Calculations on a (100) slab of Cu7LaO12 (#204) (top layer LaCu3O4, then 2 O, from the bulk band edges) with DFT-r2SCAN yield an EA of 4.32 eV. With DFT-r2SCAN, we obtain for a (011) slab of GaNi2Tm6 (#71) (top layer half a layer of Ga, then Tm) a surface energy of 1.29 J/m². With DFT-HSE06, we obtain for a (001) slab of AlSr2GeP (#11) (top layer Sr, then Ge, from the bulk band edges) an EA of 1.49 eV. Calculations on O migration by the vacancy mechanism in Sc2O3 (bixbyite, charge +2) with CCSD(T) embedded in RPA+ (remark: not checked against measurements) yield a migration energy for a single jump over the third-shortest distance (2.84 Å) of 0.64 eV. With DFT-HSE06, we obtain for a disordered solid solution of As2S1.875Se1.125 (#14) a calculated E_g of 2.37 eV. Calculations on a (100) slab of In4HgTe3 (#31) (top layer half a layer of In, then HgIn2Te) with r²SCAN+rVV10 yield a work function Φ of 4.24 eV. Calculations on the Ti_Hf-N_i complex in monoclinic hafnium oxide with DFT-r2SCAN (remark: Ti_Hf–N_i(-3) can rearrange into a lower defect; Ti_Hf–N_i can rearrange into a lower defect) yield a (-/3-) transition level above the valence band of 2.77 eV. Calculations on V_Te in CdMgTe2 (#8) (site 2a at 0.31 0 0.44) with r²SCAN+rVV10 with HSE06 band edges yield a (2+/0) transition level above the valence band of 1.12 eV, a (2+/0) transition level below the conduction band of 1.26 eV, a (0/-) acceptor level above the valence band of 1.88 eV, a (0/-) acceptor level below the conduction band of 0.51 eV, a (-/2-) double acceptor level above the valence band of 1.98 eV and a (-/2-) double acceptor level below the conduction band of 0.41 eV. Calculations on V_Al in AlGaZn3Se6 (#146) with r²SCAN with HSE06 band edges yield a photoluminescence linewidth at 300 K for recombination of a conduction-band electron with the defect in charge state -2 of 0.33 eV. Calculations on a random alloy of Ti0.75Mg0.25B2 (P6/mmm) with DFT-r2SCAN yield a ⟨d_NN(Ti–B)⟩ of 2.40 Å and a ⟨d_NN(Mg–B)⟩ of 2.42 Å. With DFT-r2SCAN, we obtain for a (110) slab of SnGe2Si (#122) (top layer Ge, then SnSi) a surface energy of 1.09 J/m². With DFT-r2SCAN, we obtain for a pair of Be_Tm and Tm_Be antisite defects in Be13Tm (#226) (charge: 0) (remark: ends as another defect, in which an exchanged atom lies far from the site that it was given) a ΔE for site exchange of a nearby atom pair of 5.74 eV. With r²SCAN+rVV10 with HSE06 band edges, we obtain for Ti on Al's site in AlSb (F-43m) a number of unpaired spins in charge state +1 of 0.00, a number of unpaired spins in charge state 0 of 1 and a number of unpaired spins in charge state -1 of 2. With r²SCAN+rVV10 with HSE06 band edges, we obtain for S_i in Hg2MgS3 (#36) (in the growth that favours it most) (remark: further charges may be stable) an E_f(q = +4, E_F = E_VBM) of -0.41 eV, an E_f(q = +3, E_F = E_VBM) of -0.36 eV, an E_f(q = +2, E_F = E_VBM) of -0.26 eV, an E_f(q = +1, E_F = E_VBM) of 0.48 eV, an E_f(q = 0, E_F = E_VBM) of 1.08 eV and an E_f(q = -1, E_F = E_VBM) of 3.62 eV. With r²SCAN with HSE06 band edges, we obtain for P_i in AlGaP2 (#122) (remark: further charges may be stable) a ZPL for capture of a valence-band hole (initial charge state -1) of 1.36 eV, a Franck–Condon shift for hole capture at charge -1 of 0.24 eV, a mean phonon energy of the q → q + 1 hole-capture transition with q = -1 of 38 meV, a HR factor S, lower limit (h⁺ capture, charge state -1) of 6.2, a classical barrier ΔE_b for non-radiative hole capture in the -1 charge state of 1.32 eV and an E_em (radiative h⁺ capture, initial charge -1) of 1.12 eV. Calculations on the (010) surface of BaWS4 (P21/c) (ending in S over S and S, from the bulk band edges) with r²SCAN+rVV10 yield an ionization potential of 6.48 eV.